Calculated properties

Crystal; Method; Remark; Result
FeNi3(111) (Pm-3m)/TeO2(101) (P41212) interface; r2SCAN+rVV10; this method failed a lab check: work of separation; W_sep 1.48 J m-2
Fe(110) deposited on ZnO(11−20) (wurtzite type); r2SCAN+rVV10; this method failed a lab check: a work of adhesion's change between two substrates; "W_sep 2.10 J m-2; effective work of adhesion min(W_sep, 2γ_metal) 2.10 J m-2; Young's contact angle 105 °"
GeAsSe(001) (Pnna)/SrCO3(101) (Pnma) interface; r2SCAN+rVV10; -; "W_sep 0.24 J m-2; minimum atom–atom distance between film and substrate 3.03 Å; dipole-induced potential shift at the interface 0.20 eV"
In(101) deposited on NbB(010) (CrB type); r2SCAN+rVV10; -; "W_sep 3.06 J m-2; effective work of adhesion min(W_sep, 2γ_metal) 1.03 J m-2; Young's contact angle 0 °; interfacial spacing d 2.09 Å"
NbRu(111) (P4/mmm)/Cs2S3(110) (Cmc21) interface; r2SCAN+rVV10; this method failed a lab check: work of separation; W_sep 1.82 J m-2
TmAu(100) (Pm-3m)/Na2PtO2(001) (Immm) interface; r2SCAN+rVV10; this method failed a lab check: work of separation; W_sep 2.18 J m-2
Rh(001) on MgO(001) (rock salt structure); r2SCAN+rVV10; this method failed a lab check: a work of adhesion's change between two substrates; "W_sep 1.11 J m-2; effective work of adhesion min(W_sep, 2γ_metal) 1.11 J m-2; Young's contact angle 130 °"
GeSe(100) (Pnma)/InSb(110) (F-43m) interface; r2SCAN+rVV10; -; "W_sep 0.27 J m-2; minimum atom–atom distance between film and substrate 3.14 Å; dipole-induced potential shift at the interface 0.25 eV"
Pm-3m TiRu(110) on C2/m Al2O3(100); r2SCAN+rVV10; this method failed a lab check: work of separation; W_sep 0.95 J m-2
Ni3Se2(10-11) (R32)/PbS(100) (Fm-3m) interface; r2SCAN+rVV10; this method failed a lab check: work of separation; W_sep 0.79 J m-2
SrCO3(001) (Pnma)/MoTe2(0001) (P63/mmc) interface; r2SCAN+rVV10; -; "W_sep 0.30 J m-2; minimum atom–atom distance between film and substrate 3.21 Å; dipole-induced potential shift at the interface -0.39 eV"
SnO2(100) (P42/mnm)/CaSnO3(001) (Pnma) interface; r2SCAN+rVV10; -; "W_sep 2.71 J m-2; minimum atom–atom distance between film and substrate 2.01 Å; dipole-induced potential shift at the interface 2.00 eV"